According to DFT (r2SCAN), Sc5CoGa2 (space group Pbam) has a bulk modulus of 78 GPa.
At the DFT (r2SCAN) level, BaAu2Zn3 (space group C2/m) shows a bulk modulus of 60 GPa.
According to DFT (r2SCAN), Rb2KIrH6 (space group Fm-3m) has a bulk modulus of 27 GPa.
At the DFT (r2SCAN) level, Sc4MgCuGa2 (space group R-3m) shows a bulk modulus of 80 GPa.
At the DFT (r2SCAN) level, Cu2P (space group Fm-3m) shows a bulk modulus of 132 GPa.
At the DFT (r2SCAN) level, TiVGa2 (space group P4/mmm) shows a bulk modulus of 122 GPa.
At the DFT (r2SCAN) level, EuHg2 (space group P6/mmm) shows a bulk modulus of 42 GPa.
At the DFT (r2SCAN) level, PuPt (space group Cmcm) shows a bulk modulus of 102 GPa.
According to DFT (r2SCAN), okayamalite (Ca2SiB2O7) has a bulk modulus of 155 GPa.
According to DFT (r2SCAN), Pd5Au2Te (space group I4/mmm) has a bulk modulus of 158 GPa.
According to DFT (r2SCAN), Tb3Co2Ge4 (space group C2/m) has a bulk modulus of 98 GPa.
According to r²SCAN+rVV10, Tl4HgI6 (space group P4/mnc) has a bulk modulus of 20 GPa.
At the DFT (r2SCAN) level, HgP2 (space group P43212) shows a bulk modulus of 64 GPa.
At the DFT (r2SCAN) level, Sc2Mg2CuAu2Zn (space group P-4m2) shows a bulk modulus of 94 GPa.
At the DFT (r2SCAN) level, BaSnNb2O8 (space group C2/m) shows a bulk modulus of 42 GPa.
At the DFT (r2SCAN) level, Ba2RhNbO6 (space group Fm-3m) shows a bulk modulus of 176 GPa.